Simulation summary

Sr2PdPtAl4 [Amm2, no. 38] / DFT-r2SCAN / shear modulus of elasticity: 37.1 GPa / Young's modulus: 92.4 GPa / Poisson's ratio ν: 0.25 / ρ_calc: 5.41 g/cm^3 / inverse volume compressibility: 57.8 GPa / universal anisotropic index: 0.71
CaRu6As4 [P-6m2] / DFT-r2SCAN / shear modulus of elasticity: 95.5 GPa / Young's modulus: 248 GPa / Poisson's ratio ν: 0.30 / ρ_calc: 9.31 g/cm^3 / inverse volume compressibility: 205 GPa / universal anisotropic index: 0.09